Calculated properties

When orthorhombic scandium manganese palladium germanide Sc3Mn2PdGe3(010) surface (Amm2) (22.5 Å film) is calculated with HSE03 (remark: not the ground state; doubtful), the work function Φ is 3.47 eV.
When rhombohedral zirconium niobium carbide ZrNb3C3(11-20) surface (R3m) (6.3 Å film) is calculated with HSE06, the work function Φ is 3.33 eV.
When the (100) surface of LaO2 (P-1) (8.8 Å film) is calculated with r²SCAN, the work function Φ is 4.95 eV.
We ran HSE06 on monoclinic Mo-Ru compound MoRu6(100) surface (C2/m) (8.4 Å film) and found that its work function Φ is 4.36 eV.
We ran PBEsol on a slab model of the (100) surface of Zr-Sn compound Zr2Sn (about 8 Å thick, with Ge for the outermost Sn) and found that its work function Φ is 3.30 eV.
We ran HSE06 on the (001) surface of V11Fe (Immm) (6.2 Å film) and found that its work function Φ is 5.00 eV.
When tetragonal Ti-Pt-Zn compound Ti5PtZn2(100) surface (I4/mmm) (7.6 Å film) is calculated with PBEsol, the work function Φ is 4.06 eV.
We ran r²SCAN on tetragonal La-Y-Bi compound LaYBi(100) surface (P4/nmm) (9.2 Å film) and found that its work function Φ is 3.14 eV.
When the (10-10) surface of Mg3Y3Ir2Au (P-62m) (19.1 Å film) is calculated with v2-sregTM, the work function Φ is 3.08 eV.
When hexagonal yttrium palladium silicide YPd2Si(10-10) surface (P63/mmc) (3.7 Å film) is calculated with AM05, the work function Φ is 3.25 eV.
When tetragonal La-Rh-Ga compound LaRhGa(100) surface (P4/nmm) (8.6 Å film) is calculated with mBEEF, the work function Φ is 3.34 eV.
When a slab model of the (100) surface of tantalum vanadium carbide Ta3V2C5 (about 9 Å thick ({211} on the underlying cubic axes), with Hf for the outermost Ta) is calculated with PBEsol, the work function Φ is 3.66 eV.
When tetragonal hafnium tantalum carbide HfTaC2(100) surface (P4/nmm) (9.6 Å film) is calculated with PBEsol, the work function Φ is 3.82 eV.
We ran r2SCAN+rVV10 on monoclinic Ni-Au-Zn compound Ni6AuZn5(001) surface (P2/m) (12.5 Å film) (remark: doubtful: the cells may differ in a second way, such as a distortion that only some of them made, so their differences needn't come from the stated change) and found that its work function Φ is 4.81 eV.
We ran HSE06 on hexagonal Ba-Zn-Ga compound BaZnGa(11-20) surface (P63/mmc) (10.9 Å film) and found that its work function Φ is 2.79 eV.
We ran rVV10 on an ultrathin sheet of monoclinic Zr4S5SeTe2 (Pm) (1 layer) (remark: doubtful) and found that its work function Φ is 5.20 eV.
When tetragonal magnesium vanadium germanide MgVGe(100) surface (P4/nmm) (5.7 Å film) is calculated with r²SCAN (remark: doubtful), the work function Φ is 4.13 eV.
We ran LDA on tetragonal Hf-Ir compound Hf2Ir(100) surface (I4/mmm) (8.1 Å film) and found that its work function Φ is 3.42 eV.
When the (100) surface of SrCu2AsSb (P4/nmm) (8.8 Å film) is calculated with HSEsol, the work function Φ is 4.30 eV.
When tetragonal Hf-Mo-Pd compound Hf2MoPd(110) surface (P4/mmm) (9.3 Å film) is calculated with vdW-DF-cx, the work function Φ is 3.92 eV.
We ran PBEsol on tetragonal Ti-Ru-Ni-Al compound Ti2RuNi2Al5(110) surface (P4/mmm) (8.2 Å film) and found that its work function Φ is 4.48 eV.
When a slab model of the (100) surface of Ta-W compound Ta4W (about 7 Å thick ({210} on the underlying cubic axes), with Nb for the outermost Ta) is calculated with PBEsol, the work function Φ is 4.00 eV.
We ran HSE06 on rhombohedral Pt-Cu compound Pt3Cu2(10-11) surface (R-3m) (9.4 Å film) and found that its work function Φ is 5.12 eV.
We ran HSEsol on a (001) film of CrAl2 (about 12 Å thick) (remark: doubtful) and found that its work function Φ is 4.64 eV.
When tetragonal Co-Pd-Ni compound Co2PdNi(100) surface (I-4m2) (5.4 Å film) is calculated with r²SCAN, the work function Φ is 4.61 eV.
When a Cl substitutional on Se (Cl_Se) (site 2 of 10) in a sheet of hafnium zirconium titanium selenide Hf3ZrTiSe10 (1 in 20) is calculated with r²SCAN, the work function Φ is 5.06 eV.
We ran HISS on orthorhombic Y-Co-In compound YCo2In(001) surface (Pmma) (14.1 Å film) (remark: doubtful) and found that its work function Φ is 4.25 eV.
We ran optB86b-vdW on the (11-20) surface of CrWCN (P3m1) (5.6 Å film) and found that its work function Φ is 4.86 eV.
We ran HSE06 on orthorhombic Ni-Ti compound NiTi(010) surface (Pnma) (4.1 Å film) and found that its work function Φ is 4.32 eV.
We ran HISS on an ultrathin sheet of monoclinic tantalum tungsten selenide Ta3WSe8 (Cm) (1 layer) and found that its work function Φ is 5.62 eV.
We ran HSEsol on a (10-10) film of Ca2Ag (about 7 Å thick, with La for the outermost Ca) and found that its work function Φ is 2.81 eV.
We ran HSE06 on orthorhombic barium lanthanum oxide Ba2LaO3(001) surface (Immm) (11.5 Å film) and found that its work function Φ is 2.65 eV.